Simulation summary

## unsupported 8-cation-layer (011) slab cleaved from ferroelectric o-Hf0.5Zr0.5O2 (Pca21), polar c axis, layer-by-layer Hf/Zr ordering, 3 adsorbed HF per face per 37 Å² surface unit cell
r2SCAN+rVV10 results
remark: not checked against measurements; the bare film is only metastable; sensitive to the arrangement of H
ionisation potential shift relative to the clean slab (measured from the bulk valence band maximum, averaged over the two faces): 1.40 eV

## a free-standing (010) film of 6 cation layers cut from polar orthorhombic (Pca21) ZrO2, polar axis c, with 2 H2O taken up on each face per 27 Å² cell
HSE06 on r2SCAN+rVV10 geometries results
remark: not checked against measurements; the bare film is only metastable; sensitive to the arrangement of H
ionisation potential shift relative to the clean slab (measured from the bulk valence band maximum, averaged over the two faces): -0.41 eV

## unsupported 6-cation-layer HfO2 (001) slab cleaved from the tetragonal P42/nmc phase, reference cell for hkl: 3.6 × 3.6 × 5.2 Å, adsorbate loading per face: 2 HF per 25 Å²
r2SCAN+rVV10 results
remark: not checked against measurements; the bare film is only metastable; it may have no barrier to the lower form; sensitive to the arrangement of H; only metastable
ionisation potential shift relative to the clean slab (measured from the bulk valence band maximum, averaged over the two faces): -0.40 eV

## unsupported 6-cation-layer slab model of the rutile (P42/mnm) GeO2 (100) surface, (2×2) surface cell of 51 Å², 5 H2O adsorbed per side
one-shot HSE06 on r2SCAN+rVV10 orbitals and geometries results
remark: not checked against measurements; some molecules are loosely bound and turn easily; sensitive to the arrangement of H
ionisation potential shift relative to the clean slab (measured from the bulk valence band maximum, averaged over the two faces): -2.10 eV